Simulation summary

TiSi2, (001) film, about 7 Å thick by PBE+rVV10L => work function φ 4.5 eV